Simulation summary

PBEsol+SOC predicts that CoCuC8N12 in Cmmm (remark: not the ground state; doubtful: it includes the strain energy of another functional's geometry) has a formation energy referenced to the P42/mnm phases of CuC4N6 and CoC4N6 of -20.08 meV per atom.